First-principles data

- interstitial Ga near the interface of amorphous SiO₂ on amorphous InGaZnO₄ (model 2), 0.5 Å into the amorphous InGaZnO4 from interface 2, bonded to 5 O at charge +3, bonded to 1 In + 3 O at charge +1: TASK (remark: one site in one model; shallow levels aren't counted; includes a wider rearrangement of the stack; the defect moves or rebonds away from this site; its depth differs with its charge) stable charge with the Fermi level at the VBM of amorphous InGaZnO4 3 e, stable charge with the Fermi level at the CBM of amorphous InGaZnO4 1 e
- interstitial N near the interface of amorphous Al2O3 on amorphous InGaZnO4, 1.1 Å into the amorphous InGaZnO4 from interface 1, bonded to 1 Ga + 2 O at charge +3, bonded to 1 Al + 1 Ga + 1 O + 1 Zn at charge -1: DFT-r2SCAN (remark: one site in one model; shallow levels aren't counted; a more oxidized form may be more stable) stable charge with the Fermi level at the VBM of amorphous InGaZnO4 3 e, stable charge with the Fermi level at the CBM of amorphous InGaZnO4 0.00 e